{"formula": "ZnCdSi2As4", "sg": "C2", "xc": "MS1", "remark": "doubtful: it includes the strain energy of another functional's geometry", "ΔH_mix relative to ZnSiAs2 (I-42d) and CdSiAs2 (I-42d) [meV per atom]": 10.83}